DFT results

DFT (PBE) gives NbN [I41md] ((100)-plane biaxial strain: +1%) a c-axis length of 10.43 Å, a mass density of 7.988 g/cm³, an average nearest-neighbor distance of 2.233 Å, a minimum first-shell coordination distance d_min of N of 2.232 Å, a longest N–X distance (X = first-shell neighbor) of 2.292 Å and a strain perpendicular to the (100) plane of -0.393 %. In experiments on unstrained NbN (hexagonal), the density is 8.4 g/cm³.

DFT (PBE) gives Ta3VO10 [Pm] ((001)-plane biaxial strain: +2%) a lattice constant a of 4.006 Å, a cell parameter along the b axis of 3.894 Å, a c-axis length of 12.62 Å, a mass density of 6.359 g/cm³, an average nearest-neighbor distance of 1.852 Å and a minimum first-shell coordination distance d_min of V of 1.603 Å.

PBE+D3 predicts that GeSi2N4 [Imma] has a theoretical energy band gap of 1.7 eV.

MACE-MPA-0 (machine-learned potential) gives GaSbO4 [P3121] a bulk elastic modulus of 25 GPa.

DFT (PBEsol) predicts that YSc2Al3N6 [C2/m] ((001)-plane biaxial strain: -1%) has a reciprocal of the direction-averaged inverse hole effective mass of 0.453 m_e, a total energy per atom referenced to zero strain of 3.393 meV/atom and an average of the two in-plane principal stresses (tension taken as positive) of -5.100 GPa.

DFT (LDA) gives bronze-phase TiO2 a theoretical energy band gap of 2.7 eV. Experiment gives it a band gap of 3.0 eV (TiO2 (B), n-type).

HSE06@PBE gives Ca2AsH [P-6m2] (at 6 GPa) a theoretical energy band gap of 2.2 eV.

SevenNet-0 (machine-learned potential) gives SiGe [P1] (at 5 GPa) (remark: doubtful) an atomic volume of 19 Å³ per atom.